amorphous InGaZnO_x (In/Ga/Zn molar ratio 2/1/1), O atom (bonded to 2 In and 1 Ga; to 2 In, 1 Ga and 1 Zn without the defect; 4.00 Å from the defect) at an O vacancy holding one H (charge +1; as H on metal; the missing O was bonded to 3 In and 1 Zn; nearest metals In at 1.9 Å, In at 2.2 Å, In at 2.3 Å, Ga at 3.5 Å and Zn at 3.5 Å) by r²SCAN (remark: such values missed their lab check; a learned potential made the glass; includes a lasting rearrangement of the glass; the sign means little, as η is near 1) -> quadrupole coupling C_Q of ¹⁷O 3.20 MHz, field-gradient asymmetry η 0.98
amorphous InGaZnO4, O atom (bonded to 2 In and 1 Ga; 3.46 Å from the defect) at an O vacancy (charge +2; the missing O was bonded to 2 In and 1 Ga; nearest metals Ga at 2.1 Å, In at 2.5 Å, In at 2.5 Å, Ga at 2.6 Å and Ga at 3.3 Å) by HSE06 on r2SCAN geometries (remark: such values missed their lab check; a learned potential made the glass) -> quadrupole coupling C_Q of ¹⁷O 5.84 MHz
amorphous InGaZnO_x (In/Ga/Zn molar ratio 3/2/1), O atom (bonded to 2 In and 1 Zn; 3.34 Å from the defect) at interstitial H (charge -1; as H on metal; nearest metals Zn at 1.8 Å, In at 1.9 Å, Ga at 2.9 Å, Zn at 3.1 Å and In at 3.1 Å) by LAK on r2SCAN geometries (remark: such values missed their lab check; a learned potential made the glass; usually not the lowest form at this charge) -> quadrupole coupling C_Q of ¹⁷O 4.58 MHz
amorphous InGaZnO_x (In/Ga/Zn molar ratio 4/2/3), O atom (bonded to 3 In and 1 Ga at 1.87 to 2.22 Å), no defects, quench #3 by r2SCAN with semicore states (remark: such values missed their lab check; a learned potential made the glass) -> quadrupole coupling C_Q of ¹⁷O -2.11 MHz
amorphous oxide of In and Ga in the atomic ratio 3:1, O atom (bonded to 3 In; 2.83 Å from the defect) at interstitial H (charge -1; as H on metal; nearest metals In at 1.9 Å, In at 2.0 Å, Ga at 2.8 Å, Ga at 3.2 Å and In at 3.4 Å) by r²SCAN (remark: such values missed their lab check; a learned potential made the glass; usually not the lowest form at this charge) -> quadrupole coupling C_Q of ¹⁷O 4.50 MHz, field-gradient asymmetry η 0.29
amorphous InGaZnO_x (In/Ga/Zn molar ratio 1/3/6), O atom (bonded to 3 Zn; 2.57 Å from the defect) at interstitial H (charge -1; as a hydroxyl; nearest metals Zn at 2.4 Å, Zn at 2.4 Å, In at 2.6 Å, Zn at 2.7 Å and Zn at 2.7 Å) by HSE06 on r2SCAN geometries (remark: such values missed their lab check; a learned potential made the glass; metals trap two of the electrons, and in HSE06 such forms are almost never as stable as charge +1) -> quadrupole coupling C_Q of ¹⁷O 3.94 MHz
amorphous oxide of In and Zn in the atomic ratio 1:1, O atom (bonded to 1 In and 3 Zn; 3.34 Å from the defect) at an O vacancy (charge 0; the missing O was bonded to 1 In and 3 Zn; nearest metals Zn at 1.4 Å, Zn at 1.8 Å, Zn at 1.9 Å, In at 2.3 Å and Zn at 3.0 Å) by HSE06 on r2SCAN geometries (remark: such values missed their lab check; a learned potential made the glass) -> quadrupole coupling C_Q of ¹⁷O 2.05 MHz
amorphous In-Ga-Zn oxide (In:Ga:Zn = 2:2:1), O atom (bonded to 1 In and 2 Ga; 3.94 Å from the defect) at interstitial H (charge -1; as a hydroxyl; nearest metals Ga at 2.3 Å, In at 2.4 Å, In at 2.4 Å, Zn at 2.5 Å and Ga at 2.5 Å) by r²SCAN (remark: such values missed their lab check; a learned potential made the glass; it may ionize in a larger cell; metals trap two of the electrons, and in HSE06 such forms are almost never as stable as charge +1) -> quadrupole coupling C_Q of ¹⁷O 5.70 MHz, field-gradient asymmetry η 0.16
amorphous In-Zn oxide (In:Zn = 1:5), O atom (bonded to 2 In and 2 Zn at 1.97 to 2.25 Å), defect-free, quenched sample 2 by HSE06 on r2SCAN geometries (remark: such values missed their lab check; a learned potential made the glass) -> quadrupole coupling C_Q of ¹⁷O 1.65 MHz
amorphous oxide of In and Zn in the atomic ratio 2:1, O atom (bonded to 2 In and 2 Zn; 3.00 Å from the defect) at interstitial H (charge +1; as a hydroxyl; nearest metals Zn at 2.4 Å, Zn at 2.5 Å, In at 2.6 Å, In at 2.7 Å and In at 2.9 Å) by HSE06 on r2SCAN geometries (remark: such values missed their lab check; a learned potential made the glass; the sign means little, as η is near 1) -> quadrupole coupling C_Q of ¹⁷O -1.05 MHz
amorphous InGaZnO_x (In/Ga/Zn molar ratio 1/1/4), O atom (bonded to 1 In, 1 Ga and 1 Zn; 3.34 Å from the defect) at an O vacancy holding one H (charge -1; as H on metal; the missing O was bonded to 1 In and 2 Zn; nearest metals Zn at 1.9 Å, Zn at 1.9 Å, In at 2.5 Å, Zn at 3.0 Å and Ga at 3.1 Å) by r²SCAN (remark: such values missed their lab check; a learned potential made the glass; metals trap two of the electrons, and in HSE06 such forms are almost never as stable as charge +1; includes a lasting rearrangement of the glass) -> quadrupole coupling C_Q of ¹⁷O 4.51 MHz, field-gradient asymmetry η 0.31
amorphous In-Ga-Zn oxide (In:Ga:Zn = 4:1:1), O atom (bonded to 3 In and 1 Zn; 3.79 Å from the defect) at interstitial H (charge +1; as a hydroxyl; nearest metals Zn at 2.4 Å, In at 2.5 Å, In at 2.6 Å, In at 2.7 Å and In at 2.7 Å) by HSE06 on r2SCAN geometries (remark: such values missed their lab check; a learned potential made the glass) -> quadrupole coupling C_Q of ¹⁷O 1.62 MHz
amorphous oxide of In and Ga in the atomic ratio 2:1, O atom (bonded to 2 In and 1 Ga; to 3 In and 1 Ga without the defect; 2.94 Å from the defect) at an O vacancy (charge +2; the missing O was bonded to 3 In and 1 Ga; nearest metals Ga at 2.1 Å, In at 2.4 Å, In at 2.6 Å, Ga at 3.2 Å and In at 3.3 Å) by HSE06 on r2SCAN geometries (remark: such values missed their lab check; a learned potential made the glass) -> quadrupole coupling C_Q of ¹⁷O 6.22 MHz
amorphous In-Zn oxide (In:Zn = 1:3), O atom (bonded to 1 In and 3 Zn at 1.97 to 2.08 Å), defect-free, quenched sample 4 by LAK on r2SCAN geometries (remark: such values missed their lab check; a learned potential made the glass) -> quadrupole coupling C_Q of ¹⁷O -2.00 MHz
amorphous oxide of In and Ga in the atomic ratio 1:5, O atom (bonded to 3 Ga; 2.41 Å from the defect) at an O vacancy holding one H (charge +1; as H on metal; the missing O was bonded to 3 Ga; nearest metals Ga at 1.8 Å, Ga at 2.2 Å, Ga at 2.3 Å, Ga at 2.8 Å and Ga at 3.4 Å) by HSE06 on r2SCAN geometries (remark: such values missed their lab check; a learned potential made the glass) -> quadrupole coupling C_Q of ¹⁷O 5.91 MHz
amorphous oxide of Ga and Zn in the atomic ratio 1:2, O atom (bonded to 1 Ga and 3 Zn; 2.58 Å from the defect) at an O vacancy holding two H (charge 0; as two H on metals; the missing O was bonded to 1 Ga and 3 Zn; nearest metals Zn at 1.6 Å, Ga at 1.9 Å, Zn at 1.9 Å, Zn at 3.0 Å and Zn at 3.2 Å) by LAK on r2SCAN geometries (remark: such values missed their lab check; a learned potential made the glass) -> quadrupole coupling C_Q of ¹⁷O -2.18 MHz
amorphous InGaZnO_x (In/Ga/Zn molar ratio 1/1/2), O atom (bonded to 2 Ga and 1 Zn at 1.84 to 1.95 Å), no defects, quench #5 by r²SCAN (remark: such values missed their lab check; a learned potential made the glass) -> quadrupole coupling C_Q of ¹⁷O 5.14 MHz, field-gradient asymmetry η 0.08
amorphous oxide of In and Ga in the atomic ratio 1:2, O atom (bonded to 1 In and 2 Ga; 3.11 Å from the defect) at an O vacancy holding two H (charge +2; as one H on metal and a hydroxyl; the missing O was bonded to 1 In and 2 Ga; nearest metals Ga at 1.8 Å, In at 2.1 Å, Ga at 2.2 Å, In at 3.3 Å and Ga at 3.6 Å) by r²SCAN (remark: such values missed their lab check; a learned potential made the glass; the structure isn't a minimum in HSE06) -> quadrupole coupling C_Q of ¹⁷O 6.07 MHz, field-gradient asymmetry η 0.10
In2O3 in the amorphous phase, O atom (bonded to 3 In; 3.86 Å from the defect) at interstitial H (charge -1; as H on metal; nearest metals In at 1.9 Å, In at 1.9 Å, In at 2.7 Å, In at 2.7 Å and In at 3.4 Å) by LAK on r2SCAN geometries (remark: such values missed their lab check; a learned potential made the glass; usually not the lowest form at this charge; includes a lasting rearrangement of the glass) -> quadrupole coupling C_Q of ¹⁷O 4.23 MHz
amorphous InGaZnO_x (In/Ga/Zn molar ratio 2/1/2), O atom (bonded to 1 In, 1 Ga and 1 Zn at 1.85 to 2.17 Å), no defects, quench #3 by r2SCAN with semicore states (remark: such values missed their lab check; a learned potential made the glass) -> quadrupole coupling C_Q of ¹⁷O 4.64 MHz
amorphous InGaZnO_x (In/Ga/Zn molar ratio 1/3/2), O atom (bonded to 1 In, 1 Ga and 1 Zn; 3.12 Å from the defect) at an O vacancy (charge 0; the missing O was bonded to 1 In, 1 Ga and 1 Zn; nearest metals Zn at 1.5 Å, Ga at 1.6 Å, In at 2.5 Å, Ga at 3.1 Å and Ga at 3.1 Å) by r²SCAN (remark: such values missed their lab check; a learned potential made the glass) -> quadrupole coupling C_Q of ¹⁷O 4.77 MHz, field-gradient asymmetry η 0.60
amorphous InGaZnO_x (In/Ga/Zn molar ratio 10/1/1), O atom (bonded to 3 In and 1 Ga; 3.83 Å from the defect) at interstitial H (charge -1; as a hydroxyl; nearest metals In at 2.5 Å, In at 2.6 Å, In at 2.8 Å, In at 2.8 Å and Zn at 3.4 Å) by r²SCAN (remark: such values missed their lab check; a learned potential made the glass; it may ionize in a larger cell; metals trap two of the electrons, and in HSE06 such forms are almost never as stable as charge +1) -> quadrupole coupling C_Q of ¹⁷O 2.38 MHz, field-gradient asymmetry η 0.88
Ga2O3 in the amorphous phase, O atom (bonded to 3 Ga; 2.93 Å from the defect) at an O vacancy holding two H (charge +2; as one H on metal and a hydroxyl; the missing O was bonded to 3 Ga; nearest metals Ga at 1.8 Å, Ga at 1.9 Å, Ga at 2.4 Å, Ga at 3.1 Å and Ga at 3.5 Å) by r²SCAN (remark: such values missed their lab check; a learned potential made the glass) -> quadrupole coupling C_Q of ¹⁷O 5.24 MHz, field-gradient asymmetry η 0.30